Simulation summary

1. ZnB2Se4 in I-4: r²SCAN+rVV10 hole effective mass in the heaviest direction 0.84 mₑ, valence-band DOS effective mass 2.70 mₑ, energy separation to the next band at the valence band maximum 0.00 eV, minimum energy spacing between the highest and second-highest valence bands near the band edge 0.00 eV
2. rhombohedral GeTe: r²SCAN+rVV10 hole effective mass in the heaviest direction 0.21 mₑ, energy separation to the next band at the valence band maximum 1.61 eV, minimum energy separation to the next conduction band for states near the CBM 0.23 eV, minimum energy spacing between the highest and second-highest valence bands near the band edge 1.48 eV; vs expt.: hole mass = 0.3 m_e (2e+20 carriers per cm³, density-of-states)
3. Bi2InS4Cl in C2/m: r2SCAN hole effective mass in the heaviest direction 4.23 mₑ, energy separation to the next band at the valence band maximum 0.06 eV, minimum energy separation to the next conduction band for states near the CBM 0.82 eV, minimum energy spacing between the highest and second-highest valence bands near the band edge 0.03 eV, r2SCAN limited electron DOS effective mass 0.46 mₑ
4. CsTlCl2 in Pm, #6: r2SCAN hole effective mass in the heaviest direction 1.485 mₑ, energy separation to the next band at the valence band maximum 1.21 eV, averaged effective mass of the heavier carrier type (electron or hole) 0.78 mₑ, heavier-to-lighter carrier mean effective mass ratio 1.36
5. MgHfN2 in I41/amd, #141: r2SCAN hole effective mass in the heaviest direction 0.741 mₑ, energy separation to the next band at the valence band maximum 0.00 eV
6. CuTeSeCl in P21/c, #14: r²SCAN+rVV10 hole effective mass in the heaviest direction 5.63 mₑ, energy separation to the next band at the valence band maximum 0.10 eV, minimum energy separation to the next conduction band for states near the CBM 0.00 eV, minimum energy spacing between the highest and second-highest valence bands near the band edge 0.00 eV, lightest in-plane hole effective mass 1.66 mₑ, in-plane hole effective mass anisotropy (max/min) 1.1
7. AgGaTeSe in Pna21, #33: r²SCAN+rVV10 hole effective mass in the heaviest direction 1.81 mₑ, energy separation to the next band at the valence band maximum 0.04 eV, minimum energy separation to the next conduction band for states near the CBM 0.87 eV, minimum energy spacing between the highest and second-highest valence bands near the band edge 0.01 eV, energy of the lowest opposite-spin conduction state above the conduction band minimum 0.00 eV, splitting between the spin-up and spin-down valence band maxima 0.00 eV
8. CrSI in P42/mmc: r²SCAN+rVV10 hole effective mass in the heaviest direction 3.72 mₑ, energy separation to the next band at the valence band maximum 0.54 eV, minimum energy separation to the next conduction band for states near the CBM 0.08 eV, minimum energy spacing between the highest and second-highest valence bands near the band edge 0.21 eV
9. KSn2I4Br in I4/mcm, #140: r²SCAN+rVV10 hole effective mass in the heaviest direction 1.86 mₑ, energy separation to the next band at the valence band maximum 0.41 eV, minimum energy separation to the next conduction band for states near the CBM 0.11 eV, minimum energy spacing between the highest and second-highest valence bands near the band edge 0.03 eV
10. SiS2 in P42/nmc, #137: r²SCAN+rVV10 (remark: or more) hole effective mass in the heaviest direction 50 mₑ
11. LiMoSe2 in P-1, #2: r2SCAN hole effective mass in the heaviest direction 27.48 mₑ, energy separation to the next band at the valence band maximum 0.25 eV, minimum energy separation to the next conduction band for states near the CBM 0.28 eV, minimum energy spacing between the highest and second-highest valence bands near the band edge 0.14 eV, averaged effective mass of the heavier carrier type (electron or hole) 3.35 mₑ
12. Rb2HfI6 in P21/c, #14: r²SCAN+rVV10 hole effective mass in the heaviest direction 2.52 mₑ, energy separation to the next band at the valence band maximum 0.04 eV, minimum energy separation to the next conduction band for states near the CBM 0.00 eV, minimum energy spacing between the highest and second-highest valence bands near the band edge 0.00 eV, energy of the lowest opposite-spin conduction state above the conduction band minimum 0.00 eV, splitting between the spin-up and spin-down valence band maxima 0.00 eV
13. Mg2SnO4 in Cmmm, #65: a calculation of effective masses (r²SCAN on HSE06's structure, without spin-orbit coupling) (remark: or more) hole effective mass in the heaviest direction 50 mₑ
14. CrSeBr in Pmmn, #59: r2SCAN hole effective mass in the heaviest direction 3.24 mₑ, energy separation to the next band at the valence band maximum 0.25 eV, minimum energy separation to the next conduction band for states near the CBM 0.00 eV, minimum energy spacing between the highest and second-highest valence bands near the band edge 0.14 eV
15. InSb2S4Cl in C2/m, #12: r²SCAN+rVV10 hole effective mass in the heaviest direction 4.56 mₑ, energy separation to the next band at the valence band maximum 0.28 eV, minimum energy separation to the next conduction band for states near the CBM 0.03 eV, minimum energy spacing between the highest and second-highest valence bands near the band edge 0.07 eV, mean valence-band hole mass parallel to the layers 0.97 mₑ
16. In2ONCl in R-3m, #166: r²SCAN+rVV10 (remark: or more) hole effective mass in the heaviest direction 50 mₑ
17. KNa2BO3 in Pmmn: r2SCAN hole effective mass in the heaviest direction 10.75 mₑ, energy separation to the next band at the valence band maximum 0.20 eV, minimum energy separation to the next conduction band for states near the CBM 2.67 eV, minimum energy spacing between the highest and second-highest valence bands near the band edge 0.03 eV
18. CaP2Br2 in P21, #4: r²SCAN+rVV10 (remark: or more) hole effective mass in the heaviest direction 50 mₑ
19. InGeTe3 in R-3: r²SCAN+rVV10 hole effective mass in the heaviest direction 1.01 mₑ, energy separation to the next band at the valence band maximum 0.43 eV, minimum energy separation to the next conduction band for states near the CBM 0.38 eV, minimum energy spacing between the highest and second-highest valence bands near the band edge 0.00 eV, average in-plane electron effective mass 0.18 mₑ
20. NaCN in Imm2, #44: r²SCAN+rVV10 (remark: or more) hole effective mass in the heaviest direction 50 mₑ
21. NaGaO2 in I-42d, #122: r2SCAN hole effective mass in the heaviest direction 2.811 mₑ, energy separation to the next band at the valence band maximum 0.24 eV
22. WO2Cl2 in Fmm2, #42: r²SCAN+rVV10 hole effective mass in the heaviest direction 4.80 mₑ, energy separation to the next band at the valence band maximum 0.42 eV, minimum energy separation to the next conduction band for states near the CBM 0.01 eV, minimum energy spacing between the highest and second-highest valence bands near the band edge 0.02 eV, energy of the lowest opposite-spin conduction state above the conduction band minimum 0.00 eV, splitting between the spin-up and spin-down valence band maxima 0.00 eV
23. Sb2SeS2 in R3m, #160: r²SCAN+rVV10 hole effective mass in the heaviest direction 0.50 mₑ, energy separation to the next band at the valence band maximum 1.84 eV, minimum energy separation to the next conduction band for states near the CBM 0.75 eV, minimum energy spacing between the highest and second-highest valence bands near the band edge 1.34 eV, highest conduction- or valence-band effective mass m* in any direction 0.76 mₑ
24. Ba2Cd2As3 in C2/m, #12: r²SCAN+rVV10 hole effective mass in the heaviest direction 6.40 mₑ, energy separation to the next band at the valence band maximum 0.58 eV, minimum energy separation to the next conduction band for states near the CBM 0.42 eV, minimum energy spacing between the highest and second-highest valence bands near the band edge 0.39 eV, averaged effective mass of the heavier carrier type (electron or hole) 0.42 mₑ, electron vs. hole anisotropy contrast 4.2
25. t-ZrO2: r2SCAN hole effective mass in the heaviest direction 3.85 mₑ, energy separation to the next band at the valence band maximum 0.18 eV, minimum energy separation to the next conduction band for states near the CBM 0.45 eV, minimum energy spacing between the highest and second-highest valence bands near the band edge 0.00 eV
26. LiAg3Br4 in Pm-3m, #221: r²SCAN+rVV10 hole effective mass in the heaviest direction 0.73 mₑ, energy separation to the next band at the valence band maximum 0.00 eV, minimum energy separation to the next conduction band for states near the CBM 0.67 eV, minimum energy spacing between the highest and second-highest valence bands near the band edge 0.00 eV, highest conduction- or valence-band effective mass m* in any direction 0.73 mₑ, larger of the electron and hole density-of-states effective masses 2.46 mₑ
27. Cu3AsS4 in Pmn21, #31: r²SCAN+rVV10 hole effective mass in the heaviest direction 1.36 mₑ, energy separation to the next band at the valence band maximum 0.05 eV, minimum energy separation to the next conduction band for states near the CBM 0.20 eV, minimum energy spacing between the highest and second-highest valence bands near the band edge 0.01 eV, averaged effective mass of the heavier carrier type (electron or hole) 0.93 mₑ
28. Li2Sn2O5 in C2/m: r2SCAN hole effective mass in the heaviest direction 31.01 mₑ, energy separation to the next band at the valence band maximum 0.17 eV, minimum energy separation to the next conduction band for states near the CBM 2.78 eV, minimum energy spacing between the highest and second-highest valence bands near the band edge 0.01 eV, energy of the lowest opposite-spin conduction state above the conduction band minimum 0.00 eV, splitting between the spin-up and spin-down valence band maxima 0.00 eV
29. ThNBr in P4/nmm, #129: r²SCAN+rVV10 (remark: or more) hole effective mass in the heaviest direction 50 mₑ
30. TlBa2BiS4 in C2/m, #12: r²SCAN+rVV10 hole effective mass in the heaviest direction 0.61 mₑ, energy separation to the next band at the valence band maximum 0.18 eV, minimum energy separation to the next conduction band for states near the CBM 0.00 eV, minimum energy spacing between the highest and second-highest valence bands near the band edge 0.13 eV, averaged effective mass of the heavier carrier type (electron or hole) 0.38 mₑ
31. ordered Ta0.5Nb0.5SeBr in Pmn21, #31: r2SCAN hole effective mass in the heaviest direction 1.35 mₑ, energy separation to the next band at the valence band maximum 0.85 eV, minimum energy separation to the next conduction band for states near the CBM 0.00 eV, minimum energy spacing between the highest and second-highest valence bands near the band edge 0.22 eV, r²SCAN mean in-plane hole mass 0.63 mₑ
32. LiCuHfSe3 in Cmc21: r2SCAN (remark: or more) hole effective mass in the heaviest direction 50 mₑ